Q: What does GGA-PBEsol give for W$_{2}$Nb$_{2}$V$_{3}$CrC$_{6}$ [No. 6]?
A: The formation energy is -0.37 eV/atom.

Task: estimate the PET-OMAD-S (machine-learned potential) result for CaPtPdGa$_{2}$ [No. 129].
Answer: formation energy -0.82 eV/atom

Task: estimate the rev-vdW-DF2 result for ordered Al$_{0.125}$In$_{0.875}$Se [No. 8].
Answer: formation energy -0.51 eV/atom

Task: estimate the HSE result for ordered Sc$_{0.5}$In$_{0.5}$N [No. 156].
Answer: formation energy -0.88 eV/atom